Calculated properties

| crystal | space group | case | measured | theory | remark | result |
|---|---|---|---|---|---|---|
| BaIrO2 | Cmcm | +2% biaxial strain in the (010) plane, other dimensions held | - | r²SCAN | - | mean distance to the closest neighbouring atom 2.214 Å; d_min(O–first shell) 2.036 Å; distance from O to its farthest first-shell neighbor 2.036 Å |
| Fe5PtNi6 intermetallic | No. 71 | - | - | SevenNet-l3i5 (machine-learned potential) | - | B0 190 GPa |
| CAl4F6O | R3m | - | - | rVV10 | - | ΔHf -2.13 eV per atom |
| Cu2ZnGeS4 | Ama2 | - | Cu2ZnGeS4 (phase not stated): refractive index 2.65 (at 886 nm, at photon energy 1.4 eV) | M06 | - | strong-absorption onset (α = 10 μm⁻¹) 3.027 eV; spectral reflectance at 589 nm 21.94 %; index of refraction at 589 nm 2.762; optical extinction coefficient at a wavelength of 589 nm 0.000; index of refraction at 193 nm 2.696; optical extinction coefficient at a wavelength of 193 nm 1.277 |
| yttrium chromium aluminum oxide (YCr2AlO6) | No. 146 | R3 order with 12% unlike pairs | - | PBEsol+DMFT | not the ground state | largest long-lived d-shell local moment in the paramagnetic state 2.927 μB; largest instantaneous d-electron local moment 3.066 μB |
| Zn4Bi2O | I4/mmm | - | - | vdW-DF | - | density of electronic states g(E) within roughly 0.2 eV on either side of the Fermi level 0.289 states/eV per atom |
| BaHfAs2O8 | No. 164 | - | - | SCAN | - | me* 0.48 m0 |
| Ni10HgAu intermetallic | No. 12 | +6.75% shear strain between [010] and [100] | - | HSE | doubtful: the cell isn't fully relaxed | density of electronic states g(E) within roughly 0.4 eV on either side of the Fermi level 0.249 states/eV per atom; spin polarization near EF -8.02 %; maximum site-projected spin moment 0.944 μB; E_strained − E_unstrained -27.05 meV per atom; shear stress σs 5.436 GPa |